DFT results

| formula | symmetry | case | functional | remark | result |
|---|---|---|---|---|---|
| a free-standing (111) film of 5 cation layers cut from cubic (Fm-3m) HfO2 | - | with 4 H2O taken up on each face per 44 Å² cell | r²SCAN+rVV10 | not checked against measurements; the film left that phase as it relaxed, and what it became depends on the search; sensitive to the arrangement of H | absolute difference in E$_{vac}$ between the top and bottom surfaces 0.00 eV |
| α-quartz SiO$_{2}$(0001) with a geminal silanol density of 9.7 nm⁻² | - | one impact of a neutral 50 eV Ar atom, incident along the normal, aimed at a point 0.1 Å from the highest Si atom, on a line that passes 1.36 Å from O at the top and 1.42 Å from O 0.2 Å below the top, slab at 0 K | r²SCAN molecular dynamics | one trajectory, not a mean | max. Ar depth relative to the highest host atom (positive below, negative above) -0.07 Å; minimum projectile–H distance along the trajectory 2.15 Å; minimum projectile–O distance along the trajectory 1.73 Å; minimum projectile–Si distance along the trajectory 1.41 Å |
| alpha-aluminum oxide | R$\bar{3}$c, #167 | Si-for-Al substitution complexed with a Mg-for-Al substitution (Si$_\text{Al}$–Mg$_\text{Al}$), charge +1, spin 1/2, about C1 symmetry, nucleus: O with 4 Al at 1.88 to 2.04 Å, 2.47 Å from the atom with the most spin | r²SCAN on HSE06 geometries | in a test radical the isotropic part was over 25% off the all-electron value | a$_{iso}$(¹⁷O) -27.7 MHz; electron–nuclear dipolar coupling constant T for ¹⁷O (A∥ = A$_{iso}$ + 2T) -31.1 MHz |
| single Ga atom adsorbed on W(110) | - | - | DFT-PBEsol | the same calculation in r2SCAN+rVV10 missed its lab check on barriers | ΔE$_{hop}$, easy direction 0.481 eV |
| one Cl atom replacing one O atom in amorphous Ga-Zn oxide (Ga:Zn atomic ratio 1:2) | - | Fermi level at the conduction band minimum, against ½Cl2 and ½O2 | HSE06 (relaxed in HSE06) | a learned potential made the glass; not checked against measurements; some of its traps are shallow in r2SCAN, and may ionise in a larger cell | standard deviation of the site-dependent formation energy for the charge state q = -1 0.58 eV |
| cobalt | Fm$\bar{3}$m, #225 | foreign Al atom on the (111) crystal face, unreconstructed, with the B step (close-packed, with a triangular microfacet), on the vicinal (332) surface with terraces 11.3 Å wide, one Al per 7.3 Å of step, with Al as an adatom on the terrace, in an fcc hollow | DFT-PBEsol | converged only to about 0.04 eV | work function minus that of the bare surface -0.46 eV |
| amorphous 10:1:1 indium-gallium-zinc oxide | - | O atom (bonded to 4 In; 3.00 Å from the defect) at an O vacancy holding one H (charge -1; as H on metal; the missing O was bonded to 3 In and 1 Ga; nearest metals In at 1.8 Å, Ga at 1.9 Å, In at 2.4 Å, In at 2.8 Å and In at 3.4 Å) | LAK on r²SCAN geometries | such values missed their lab check; a learned potential made the glass; it may ionize in a larger cell; metals trap two of the electrons, and in HSE06 such forms are almost never as stable as charge +1 | oxygen-17 quadrupolar coupling C_Q 2.02 MHz |
| amorphous In-Zn-O with In:Zn = 5:1 | - | In atom (bonded to 5 O; 3.08 Å from the defect) at interstitial H (charge +1; as a hydroxyl; nearest metals In at 2.6 Å, In at 2.8 Å, In at 2.9 Å, In at 2.9 Å and In at 3.1 Å) | DFT-r2SCAN | such values missed their lab check, which had only other elements; a learned potential made the glass | C_Q (e²qQ/h) of ¹¹⁵In -160 MHz; asymmetry parameter η of the electric field gradient tensor 0.49 |
| La$_{2}$O$_{3}$ (0001) (hexagonal, hydroxylated, 10.0 OH/nm²) | - | reaction O-H* + O-AlMe2* → (O)2AlMe* + CH4 (later ligand exchange; following O-H* + AlMe3 → O-AlMe2* + CH4; the grafted Al is bonded to one O and one OH of the surface), 1.20 nm² cell | r²SCAN+rVV10 | not checked against measurements | energy change of reaction to the separated products at the most favorable site identified -0.42 eV |
| NH$_{3}$-assisted hydrolysis of the Ge–Si bond in the SiGe cluster model GeH$_{2}$(OH)-SiH$_{3}$ in aqueous solution | - | 3 further explicit waters, etchant at 1 mol/L, direct path with no adduct | r²SCAN-D4/SMD//B3LYP-D4 | this method missed its lab check; ωB97M-V's barriers for Ge and SiGe are far above those from measured etch rates | ΔG‡(25 °C, largest rise from reactants or any earlier minimum) 123.0 kJ mol⁻¹; lg(k/s⁻¹) per bond from Eyring theory at 25 °C and c(etchant) = 1 mol/L -8.8 |
| 2H-aluminum nitride | - | S-for-N substitution complexed with a Hf-for-Al substitution (S$_\text{N}$–Hf$_\text{Al}$), in its lowest form at each charge | DFT-HSE06 | not checked against measurements | lowest principal value of the elastic dipole tensor for q = +1, E$_{F}$ = E$_{VBM}$ (positive = expansive) 25.1 eV; middle of the three eigenvalues of the elastic dipole P, charge state q = +1, Fermi level pinned at the VBM, P > 0 for expansion 27.9 eV; P$_{max}$(q = +1, E$_{F}$ = E$_{VBM}$), largest eigenvalue of the elastic dipole tensor (positive = expansion) 28.4 eV |
| SrZrO$_{3}$ in the perovskite structure with 1 La and 1 N substituting for Sr and O, respectively, per 8 f.u. | - | lowest arrangement found, stress-free, space group Pm, pseudocubic axes a ≤ b ≤ c | DFT-PBEsol | not checked against measurements; the cell is polar, so this may be a frozen ferroelectric's response; includes local shifts around the defects | formal-charge ionic polarization 1.6 μC cm⁻² |